DFT results

HSE06 hybrid DFT predicts that Na on In's site in InAl3P4 (space group P-43m) (an ordered alloy) has a shortest Na–P bond length, q = -2 of 2.59 Å and a distance of the Na atom from the lattice site, charge -2 of 0.01 Å.